Task: estimate the HSE06 ΔSCF on r2SCAN geometries result for an In atom (neighbours O at 2.11, 2.19, 2.21, 2.23 and 2.41 Å; H at 1.76 Å; nearest metal Ga at 3.01 Å; 1.76 Å from the defect) at interstitial H (charge -1; as H on metal; nearest metals In at 1.8 Å, In at 2.8 Å, Zn at 3.1 Å, Ga at 3.1 Å and Zn at 3.3 Å) in amorphous InGaZnO4 quenched at 270 K/ps (remark: not checked against measurements; a learned potential made the glass; usually not the lowest form at this charge; without the cell's charged background, about 0.2 eV higher per unit of positive charge).
Answer: In 3d core-level binding energy shift relative to the In average in the defect-free film -0.71 eV